Computed values

At the rev-vdW-DF2 level, HCO adsorbed on Ir(111) precovered with 13.6 F per nm² (1.03 nm² cell) shows a d_min(C–Ir), adsorbate C to surface Ir of 2.00 Å, a d_min(O–Ir), adsorbate O to surface Ir of 2.11 Å, a length of the C–H bond in the adsorbed state of 1.11 Å and a length of the C–O bond in the adsorbed state of 1.25 Å.